Computed values

When the (100) face of MnV₂O₆ (space group C2/c) (top layer O, then O, V and O, from the bulk band edges) is calculated with r²SCAN+U, the electron affinity (EA) is 6.19 eV. When S on Bi's site in Bi2In4S9 (space group P-3c1) is calculated with r²SCAN with HSE06 band edges, the (+1/0) donor level above the valence band is 0.66 eV, the (+1/0) donor level below the conduction band is 1.29 eV, the (0/-1) acceptor level above the valence band is 0.72 eV, the (0/-1) acceptor level below the conduction band is 1.23 eV, the (-1/-3) transition level above the valence band is 1.35 eV and the (-1/-3) transition level below the conduction band is 0.60 eV. When Se vacancy in Tb3CuSiSe7 (space group P63) (site 6c at 0.1 0.58 0.74) is calculated with DD-RSH-CAM (remark: further charges may be stable; 4f levels left out), the (+2/0) transition level above the valence band is 1.19 eV and the (+2/0) transition level below the conduction band is 1.36 eV. When the (101̄) face of NaMnF₄ (space group P2₁/c) (top layer F, then F and NaMn, from the bulk band edges) is calculated with DFT-HSE06, the ionisation energy is 8.64 eV.